Simulation summary

Within PBEsol, InAgRbCsCl₆ in F-43m, No. 216 is found to have an enthalpy of formation of -1.43 eV/atom.
HfZr3S8 in R-3m was studied in PBE, where its enthalpy of formation equals -1.35 eV/atom.